Calculated properties

Within vdW-DF3-opt1, a (110) slab of ordered Ta₀.₅Nb₀.₅W (space group P4/mmm) (11.3 Å slab) is found to have a calculated electronic band gap of 0.00 eV.
Within r2SCAN, the (11-20) surface of MgTi2C (space group R3m) (4.6 Å film) is found to have a calculated electronic band gap of 0.00 eV.